Computed values

baddeleyite (ZrO2), La–N complex (La(Zr)–N(O)), charge +3, spin 1/2, on the O site with 3 Zr at a mean 2.09 Å, about C1 symmetry, nucleus: Zr with 7 O at 2.02 to 2.30 Å and 1 N at 2.58 Å, 2.58 Å from the atom with the most spin / HSE06 hybrid DFT (remark: the sign means little, as η is near 1) / C_Q(⁹¹Zr): -36.8 MHz / η: 0.92